Q: What does HSE06, as a correction to r2SCAN+rVV10 give for the (100) surface of SrCu2O2 (I41/amd)?
A: The ionization energy of the lowest-energy surface (HSE06) is 4.40 eV and the E_vac − EC (HSE06) is 1.28 eV.

Task: estimate the r2SCAN+rVV10 result for Ag8Cd4SSe8Si4Te7 (P1).
Answer: incompressibility 47 GPa

Task: estimate the r2SCAN+rVV10 result for NaBi5Nb4O18 (sodium bismuth niobium oxide) (Cm).
Answer: shear modulus 56 GPa and elastic modulus (E) 135 GPa

Q: What does HSE06 give for Ba6ThO8 (barium thorium oxide) (Fm-3m)?
A: The total magnetic moment per atom is 0.0 Bohr magnetons per atom.

Task: estimate the RPBE result for the tetrapalladium sulfide(102) surface (P-42_1c).
Answer: surface energy σ 0.8 J/m²

Q: What does HSE06 give for Na2SnSi3O9 (P63/m)?
A: The total magnetic moment per atom is 0.0 Bohr magnetons per atom.

Task: estimate the derived from HSE06, and from the study of doping limits (r2SCAN+rVV10, against HSE06's band edges) result for MgGa2Te4 (magnesium gallium telluride) (I-4).
Answer: energy difference between the n-type and p-type doping limits 0.81 eV

Task: estimate the r2SCAN result for Sc5Si4 (scandium silicide) (Cmce).
Answer: enthalpy of formation -0.8 eV/atom